DFT results

Calculations on NiPtAl$_{2}$ (I$\bar{4}$m2, #119) with DFT-PBEsol yield a DOS within ~0.2 eV of E$_{F}$ of 0.238 states/eV per atom and a mean Fermi speed of 7.763 10⁵ m/s.
With HISS+SOC, we obtain for Cd$_{2}$Si$_{2}$PAs$_{3}$ (C2, #5) a calculated energy gap of 1.99 eV.
With DFT-PBEsol, we obtain for MgLuYAl (F$\bar{4}$3m, #216) (remark: without LO-TO splitting) a top zone-centre optical mode of 244 cm-1.
With DFT-HSE06, we obtain for TiNb$_{3}$B$_{4}$ (Pmm2, #25) a formation enthalpy of -0.95 eV/atom.
Calculations on Sn$_{2}$Pb$_{5}$Si (R3m, #160) with DFT (LDA) yield a DOS within ~0.4 eV of E$_{F}$ of 0.233 states/eV per atom.
Calculations on TiIr$_{5}$P (P4/mmm, #123) (on the lattice of TiPt5P) with DFT-r2SCAN yield a min. optical phonon freq. at Γ (imag. as negative) of 79.79 cm-1.
With DFT-HSE06, we obtain for strontium metavanadate (C2/m, #12) (remark: doubtful) an effective mass of electrons of 4.79 m_e.
With DFT-PBEsol, we obtain for HgCd3O4 (Pmmm) (-1.5% uniaxial strain along [010]) a volume per atom of 13.2 A^3/atom.
Calculations on TiSi$_{4}$C$_{5}$ (Cm, #8) with DFT-PBEsol yield a DOS within ~0.2 eV of E$_{F}$ of 0.268 states/eV per atom.
With PET-MAD-S 1.6 (machine-learned potential), we obtain for magnesium silicon phosphide (Pna2$_{1}$, #33) (remark: without LO-TO splitting) a top zone-centre optical mode of 488 cm-1.
Calculations on gurimite (barium orthovanadate) (+1.5% uniaxial strain along [1-100]) with DFT-r2SCAN yield an E$_{strain}$ of 0.871 meV/atom and a uniaxial tensile stress (negative in compression) of 1.167 GPa.
With DFT-PBEsol, we obtain for Mg$_{6}$S$_{5}$Se (C2/m, #12) a min. optical phonon freq. at Γ (imag. as negative) of 127.7 cm-1.
Calculations on Mn2AlPd9 (P-3m1) with DFT-HSE06 yield a calculated energy gap of 0.00 eV.
With vdW-DF-cx, we obtain for Ti$_{2}$WAu (Ama2, #40) (remark: doubtful: it includes the strain energy of another functional's geometry) a formation enthalpy of -0.22 eV/atom.
Calculations on Re$_{2}$MoS$_{5}$Se (Cm, #8) with HSE06+D3(BJ) yield a calculated energy gap of 0.73 eV.
Calculations on LuScGa$_{4}$S$_{8}$ (C2/m, #12) with DFT-HSE06 yield a volume per atom of 20.7 A^3/atom.
With DFT-HSE06, we obtain for WNb$_{2}$Al$_{9}$ (Fmmm, #69) a formation enthalpy of -0.39 eV/atom.
With DFT-HSE06, we obtain for V$_{6}$CuAu (Pm$\bar{3}$, #200) (remark: doubtful) a volume per atom of 13.5 A^3/atom.
With HISS, we obtain for LaPrPt$_{10}$ (Immm, #71) a DOS within ~0.4 eV of E$_{F}$ of 0.495 states/eV per atom, a degree of spin polarisation around E$_{F}$ of -0.77 % and a highest spin magnetic moment among all atomic sites of 2.010 μB.
With DFT-r2SCAN, we obtain for SrCu$_{2}$Ga (C2/m, #12) a DOS within ~0.2 eV of E$_{F}$ of 0.442 states/eV per atom and a mean Fermi speed of 6.666 10⁵ m/s.
With DFT (LDA), we obtain for RaPbTeO$_{6}$ (P312, #149) an effective mass of electrons of 0.38 m_e.
With PET-OMat-S (machine-learned potential), we obtain for BaSrCoNiO$_{6}$ (F$\bar{4}$3m, #216) a B$_{0}$ of 125 GPa.
With DFT-r2SCAN, we obtain for V2In (I4/mmm) (-3% biaxial strain in the (001) plane) (remark: doubtful) an E$_{strain}$ of 26.81 meV/atom.
Calculations on WRu$_{3}$Ga$_{2}$ (P4/mmm, #123) with DFT-HSE06 yield a volume per atom of 13.8 A^3/atom.